* Tl2SnPbSe3 (Cm, #8): HSE06 energy of formation -0.45 eV/atom
* Sn3S2Te (P-3m1): PET-MAD-S 1.6 (machine-learned potential) energy of formation -0.35 eV/atom
* ZrIrNiSi2 (I-4m2, #119): SevenNet-0 (machine-learned potential) energy of formation -0.86 eV/atom
* Sc2ZrN2 (R-3m, #166): LDA (remark: doubtful: it includes the strain energy of another functional's geometry) energy of formation -1.86 eV/atom
* CsAlSi (P-6m2, #187): WC energy of formation -0.02 eV/atom
* La2C2N4ClF (Pm): LDA (remark: doubtful: it includes the strain energy of another functional's geometry) energy of formation -1.65 eV/atom
* Zr2SnS5Te (P1, #1): SOGGA (remark: doubtful: it includes the strain energy of another functional's geometry) energy of formation -1.02 eV/atom
* SrYRu2Si2 (P4mm, #99): PET-OMat-S (machine-learned potential) energy of formation -0.67 eV/atom